First-principles data

Compound, Theory, Remark, "Adatom adsorption energy at the lower step edge, referenced to the isolated atom (negative if bound) [eV]"
isolated Mn adatom at the B-type step (triangular microfacet) on Cu(111), r2SCAN+rVV10, this method missed its lab check on metal adatoms, -3.407
lone iridium adatom at a close-packed Ir(100) step, r2SCAN+rVV10, this method missed its lab check on metal adatoms, -7.192
"Rh/Rh(111), single adatom at a B-type step with alternating Rh and Ti edge atoms", r2SCAN+rVV10, "this method missed its lab check on metal adatoms; the adatom is metastable, as it's lower once it enters or rearranges the surface; the slab's magnetism may be an artefact; the added element's arrangement is assumed", -5.297
a single W adatom at a close-packed step of Mo(110), RPBE, the same calculation in r2SCAN+rVV10 missed its lab check on metal adatoms, -6.599